Formula; Space group; System; Functional; Remark; Conduction-band effective mass [mₑ]
WMoS4; Pm; (001) plane strained biaxially by -0.5%; GFN1-xTB (tight binding); doubtful; 0.85
Sr2HfSnO6; P4/mmm; under 2 GPa pressure; DFT (PBE); -; 0.30
SnGe3Se4; Pm; -; DFT-LDA; -; 0.21
CdNiSi2O6; C2/c; -; DFT (PBE); -; 2.93
WMo3S8; Pmm2; -; PBE+D3(BJ); doubtful; 0.69
ZrTiSnS6; -; isolated sheet; DFT (PBEsol); -; 0.61
InAlSb2; P3m1; -; DFT (r2SCAN); -; 0.09
PbSnO3; Amm2; -; GLLB-SC; -; 0.31
Sr2AlTaO6; P4/mmm; -; mBJ; doubtful; 0.53
SiGe5N8; Pm; +0.8% uniaxial strain parallel to [010]; DFT (PBE); -; 0.27
Ba3HfTi2O9; P4/mmm; +2% uniaxial strain parallel to [001]; DFT (PBE); -; 0.67
Sr2HfTiO6; P4/mmm; -; DFT (r2SCAN); doubtful; 0.71